Calculated properties

Q: What does r2SCAN+rVV10 give for the (31-3) surface plane of Sr3Au4Sb2 (strontium gold antimonide) (C2/m, monoclinic) (terminated by Sr3Au4Sb2 over Sr3Au4Sb2)?
A: The displacement of surface antimony atoms away from the middle of the slab is 0.39 Å.

Q: What does r2SCAN give for tetragonal NaAlH4(101) surface (terminated by Na over H)?
A: The displacement of surface sodium atoms away from the middle of the slab is -0.32 Å.